Calculated properties

With r2SCAN, we obtain for a (10-10)-oriented CoZrC surface (P-62m) (10.3 Å thick film) a density of states within about 0.2 eV of the Fermi level of 0.206 states/eV per atom, a spin polarisation near the Fermi level of 5.48 % and a largest spin moment on one atom of 1.578 μB.
With HSE06, we obtain for a neutral Pt-on-Ge antisite in Zr6PtGe2 (P31m) (27-atom cell) a density of states within about 0.4 eV of the Fermi level of 0.707 states/eV per atom.